Calculated properties

| Formula | Symmetry | Case | Functional | Remark | Result |
|---|---|---|---|---|---|
| the reaction CoCp(CO)2* → Co(CO)2* + (Cp)* on Co/Si-terminated CoSi(100) precovered with 14.1 Si per nm² | - | 1.56 nm² cell | harmonic transition-state theory on optB88-vdW//rev-vdW-DF2 | the same calculation in rev-vdW-DF2 missed its lab check on clean surfaces' barriers; the barrier may be too high, as the path starts above the reactants' lowest state; the surface itself rearranges; DFT didn't follow the whole path; may be too fast, as any rise to the separated fragments isn't counted | log10 of the reaction probability per gas-surface collision at 300 °C 0.0 |
| amorphous Al2O3 (7.2 F nm⁻²) | - | ligand transfer F* + Ga(NMe2)3 → NMe2* + GaF(NMe2)2, which hands NMe2 to a top Al atom (originally bonded to 2 O and 2 F), A = 1.11 nm² per surface cell | r2SCAN+rVV10 | one patch of a glass that a learned potential made; the surface is metastable, as it has a lower form | interatomic N-Al distance in the activated complex (bond made by the reaction) 1.81 Å; interatomic Ga-F distance in the activated complex (bond made by the reaction) 2.11 Å; gallium-nitrogen distance in the transition-state geometry, for the bond that breaks 2.90 Å; lower bound on the imaginary frequency of the transition state 61 cm^-1 |
| cubic ZrN (zirconium nitride) | Fm-3m | free-standing [100] nanowire (d = 1.03 nm), Zr16N16 per period, 32 atoms in total | RPBE on rescaled r2SCAN geometries | this method missed its lab check on elements' work functions | WF 2.20 eV |
| reaction TiCpCl3* → TiCpCl2* + Cl* on Al-terminated Al3Ti(110) precovered with 2.9 CH3CH(CH2)CH3 per nm² | - | lateral cell area: 1.4 nm² | harmonic transition-state theory on rev-vdW-DF2 | this method missed its lab check on clean surfaces' barriers; the layer rearranges into a higher form than its reference, and a lower one may exist; the search may have missed a lower arrangement of the layer; any barrier to entering the layer is left out; may be too fast, as any rise to the separated fragments isn't counted | decadic logarithm of the reactive sticking coefficient at 300 °C in the absence of blocking by the layer -2.6 |
| orthorhombic HfSi2 (hafnium disilicide) | Cmcm | free-standing [001] nanowire (d = 1.3 nm), Hf10Si20 per period, 30 atoms in total | RPBE on rescaled r2SCAN geometries | - | g(E_F), electronic density of states per atom at the Fermi level 0.406 states/(eV atom) |
| GaSb (F-43m) with Se on 3.12% of the Sb sites (5.5×10²⁰ cm⁻³) | - | periodic array of neutral dopants, at the undoped r2SCAN+rVV10 lattice | DFT (r2SCAN) | rough, as the carriers share unlike valleys | average linear lattice strain if the cell were allowed to relax -0.002 %; linear lattice strain per unit dopant concentration -0.04 Å^3 |
| m-hafnium oxide | - | substitutional Mg on the Hf site next to substitutional Sn on the Hf site (MgHf–SnHf), lowest-energy configuration for each charge state | DFT (r2SCAN) | not checked against measurements | trace of the relaxation volume tensor for q = -2, E_F at the VBM 3.4 Å^3; relaxation volume (charge state -2, electron reservoir at the CBM) 1.7 Å^3; formation energy shift per percent of tensile biaxial (001) strain, q = -2, at E_F = E_V -18 meV/%; formation energy change per unit tensile strain under [100] uniaxial stress, q = -2, E_F at the valence band maximum -92 meV/% |
| the reaction HCOOH* → HCO* + OH* on Ir(111) precovered with 2.9 CH2CHCH2 per nm² | - | 1.03 nm² cell | optB88-vdW//rev-vdW-DF2 | the same calculation in rev-vdW-DF2 missed its lab check on clean surfaces' barriers | activation barrier relative to the adsorbed reactant 0.39 eV; activation barrier for the back reaction starting from separately adsorbed products 0.38 eV; transition-state energy relative to that on the clean surface, both referenced to the gas phase 0.07 eV |
| (0001) face of beta-Si3N4 carrying 6.0 NH2 sites and 6.0 NH sites per nm² | - | band of the antisymmetric N-H stretch of weakly hydrogen-bonded NH2 bonded to Si (one mode per cell) at the reacting site before the step N-H* + SiHCl3 → N-SiHCl2* + HCl, A_cell = 1.5 nm² | rev-vdW-DF2 | not checked against measurements | I_IR per cell (E ⊥ surface) 3.7 km/mol |
| reaction Ru(cymene)(tmm)* → Ru(cyclo[C(C(CH3)2)CHCHC(CH3)CHCH])(tmm)* + H* on Ru(0001) precovered with 7.5 CO per nm² | - | 1.59 nm² cell, cymene: p-cymene, tmm: trimethylenemethane | rev-vdW-DF2 | this method missed its lab check on clean surfaces' barriers; the barrier may be far too high, as the path may not begin at the reactant's lowest pose | activation barrier relative to the adsorbed reactant 0.86 eV; transition-state energy relative to that on the clean surface, both referenced to the gas phase 0.62 eV |
| amorphous multicomponent oxide with In, Ga and Zn cations in a mole ratio of 2:1:2 | - | Ga atom (neighbours O at 1.84, 1.86, 1.87 and 1.89 Å; nearest metal In at 2.96 Å), pristine structure from quench run 5 | LAK ΔSCF on r2SCAN geometries | not checked against measurements; a learned potential made the glass | ΔBE(Ga 2p) relative to the Ga mean in the defect-free film -0.04 eV |
| one H2 molecule on free-standing graphene with a trivacancy | - | in its physisorption well | r2SCAN+rVV10 | the molecule can also react with the sheet | COM distance from the sheet midplane 2.75 Å; in-plane distance from the molecule's centre of mass to the defect centre 0.12 Å; molecular tilt angle relative to the sheet normal 4 degrees; Bader charge of the molecule 0.00 e; distance between the closest pair of molecule H and sheet C atoms 2.82 Å; H-H bond length in the molecule 0.744 Å |
| NH2-terminated α-cristobalite SiO2(101) at 4.9 NH2 nm⁻² | - | etch step (*O)3Si(OH) + H2O(g) → (*O)2Si(OH)2 + *OH (H2O breaking the Si-O back bond), 1.63 nm² slab model | transition-state theory on RPBE//r2SCAN+rVV10 | r2SCAN+rVV10 missed its lab check on barriers; a higher saddle may lie on the way; the surface is metastable, as it has a lower form | log10 of the forward rate per vacant site (s⁻¹) from the gas at a reactant partial pressure of 1 Torr and 25 °C -25.6; log10 of the forward rate per vacant site (s⁻¹) from the gas at a reactant partial pressure of 1 Torr and 250 °C -13.8; log10 of the forward rate per vacant site (s⁻¹) from the gas at a reactant partial pressure of 1 Torr and 600 °C -7.4; log10(k/s⁻¹) for barrier crossing from the adsorbed state at 25 °C -17.8; log10(k/s⁻¹) for barrier crossing from the adsorbed state at 250 °C -4.7 |
| CHCHNH2(ads) → CHCHNH(ads) + H(ads) on CoSi2(110) with mixed Co/Si termination | - | - | harmonic transition-state theory on rev-vdW-DF2 | this method missed its lab check on barriers | log10(k_f/s⁻¹) at 200 °C 5.0; log10(k_f/s⁻¹) at 300 °C 6.6; log10(k_f/s⁻¹) at 400 °C 7.7; lg(k_rev/s⁻¹) at 300 °C, site-normalised, unit coverages 1.4 |
| bulk AlAs (F-43m) in which 3.12% of the arsenic sites are occupied by tellurium (impurity density 6.8×10²⁰ cm⁻³) | - | neutral dopants in a periodic supercell, undoped r2SCAN lattice parameters, without SOC | HSE06 on r2SCAN geometries | not checked against measurements | penetration of the Fermi level into the conduction band of the impurity-free host with as many electrons in a uniform positive background 0.344 eV |
| bare NiSi(010), in the setting Pnma, whose b is the shortest axis | - | C atom (bonded to H and 2 C; one of 2 alike) of adsorbed MgCp2 (with a ligand detached from its metal), coverage 0.89 per nm² | r2SCAN on r2SCAN+rVV10 geometries | the thin slab distorts; the surface is metastable, as it has a lower form; partly dissociated, with a bond stretched by over 18%; at best metastable, as a reacted form is lower | ground-state Bader charge of C -0.16 e; Bader charge on C in the core-hole state, including the charge of the hole -1.29 e; adsorbate's uptake of Bader electrons in response to core ionisation (overstates the charge transfer) 0.71; difference between the highest and lowest initial-state C 1s shifts of like atoms 0.11 eV |
| a bilayer of GaSe-type GaInSe2 (Se-Ga-In-Se from the bottom) on GaSe-type GaInSe2 (Se-In-Ga-Se from the bottom) with its upper layer shifted 5/6 of the cell's long diagonal from AbbA AccA stacking | - | sites lettered from the bottom, anions in capitals, AbbA BaaB is at 1/3 | r2SCAN+rVV10 | not checked against measurements | E − E(AbbA BaaB) 49.43 meV per unit cell; vertical separation between the closest atomic planes of neighboring layers 3.654 Å |
| the reaction ZrCp2Cl2* + H* → ZrCp2Cl* + HCl* on Si-terminated ZrSi2(021) (axes c < a < b) | - | - | rev-vdW-DF2 | this method puts whole depositions too far uphill | ΔE_rxn (species adsorbed separately) 1.63 eV |
| a-In-Ga-O (cation ratio In:Ga = 1:5) | - | O atom (bonded to 3 Ga; 2.98 Å from the defect) at an O vacancy (charge 0; the missing O was bonded to 1 In and 2 Ga; nearest metals Ga at 1.5 Å, Ga at 1.7 Å, In at 2.2 Å, Ga at 3.5 Å and Ga at 3.6 Å) | HSE06 on r2SCAN geometries | such values missed their lab check; a learned potential made the glass; the sign means little, as η is near 1 | ¹⁷O quadrupolar coupling constant C_Q 4.67 MHz |
| gaseous FeCpMe(CO)2 | - | name: dicarbonyl(cyclopentadienyl)(methyl)iron | B2GP-PLYP-D3(BJ)//ωB97X-D3(BJ) | not checked against measurements; the double hybrid and the other functionals disagree; spin-contaminated | AEA -0.44 eV |
| trigonal Al3Ni2 | P-3m1 | neutral missing Ni atom (VNi) | optB86b-vdW on r2SCAN geometries | not checked against measurements | formation energy relative to bulk Ni 1.96 eV |
| BaZrO3 perovskite containing 1 barium vacancy and 1 oxygen vacancy per 8 formula units | - | lowest-energy configuration found, zero stress, Amm2, pseudocubic axes a ≤ b ≤ c, single domain at 0 K, clamped strain | DFT-LDA | the same calculation in r2SCAN+rVV10 missed its lab check | smallest principal value of the zero-frequency dielectric tensor 34.9; middle eigenvalue of the static dielectric tensor 36.0; static dielectric constant ε_s (largest principal component) 37.8 |
| a-In-Ga-O (cation ratio In:Ga = 1:2) | - | O atom (neighbours Ga at 1.83 Å (which has 4 O), In at 2.12 Å (5 O), In at 2.26 Å (6 O)), pristine structure from quench run 5 | HSE06 ΔSCF on r2SCAN geometries | not checked against measurements; a learned potential made the glass | ΔBE(O 1s) relative to the O mean in the defect-free film 0.28 eV |
| first transition state in the aqueous cleavage of the Si-O bond of Si(OSiH3)(CH3)2-OSiH3 (a cluster model of a low-k organosilicate) by HF2⁻ with NH4⁺ | - | 3 further explicit waters, etchant at 1 mol/L, its parts already together, associative path; at this point: Si-F forms and H transfer | B3LYP-D4/C-PCM | - | Si-O bond distance (bond to the leaving group) 1.691 Å; magnitude of the unstable-mode frequency 86 cm^-1; interatomic distance r(Si-F) for the developing bond 2.195 Å; angle between the forming bond and the leaving-group bond 81 degrees |